Crystal & Symmetry & Theory & Remark & Result & experimental value \\
\hline
tetragonal FeAl3 & P42/mnm & LDA & doubtful: it includes the strain energy of another functional's geometry & formation energy from the elements -0.40 eV/atom & FeAl3 (C2/m): formation enthalpy = -27 kcal/mol, or -0.293 eV/atom (298 K) \\
orthorhombic Sc3Au3Zn2Sn & Amm2 & HSE06 & - & calculated bandgap energy 0.00 eV & - \\